Simulation summary

At the ωB97M-V/SMD//B3LYP-D4 level, the third intermediate in the aqueous cleavage of the Si-P bond of SiF3-PH2 (a cluster model of phosphorus-doped silicon) by HF2⁻ (3 further explicit waters, etchant at 1 mol/L, associative path; at this point: adduct) shows a Si–P(leaving group) Wiberg bond index of 0.42, an intrinsic atomic orbital (IAO) charge on the Si center of 1.94 e and an IAO charge on the leaving P of 0.23 e.